Computed values

| compound | system | method | remark | core-level C 1s binding-energy shift (relative to C bonded to 3 H and C in gaseous AlH3(NEtMe2)) [eV] | initial-state part of the C 1s shift (relative to C bonded to 3 H and C in gaseous AlH3(NEtMe2)) [eV] | final-state (screening) part of the C 1s shift (relative to C bonded to 3 H and C in gaseous AlH3(NEtMe2)) [eV] |
|---|---|---|---|---|---|---|
| hydroxyl-terminated α-Al2O3(0001) at a bridging OH coverage of 15.3 nm⁻² | C atom (in C4H13AlNO; bonded to 3 H and C) of the adsorbed product of the step O-AlH2(NEtMe2)* + H2O → O-AlH(OH)(NEtMe2)* + H2 (earlier: AlH3(NEtMe2) binds at O-H and loses H as H2), adsorbate coverage of 0.73 per nm² | r²SCAN ΔSCF on r²SCAN+rVV10 geometries | not checked against measurements; the product may have lower forms | -1.83 | -0.96 | -0.87 |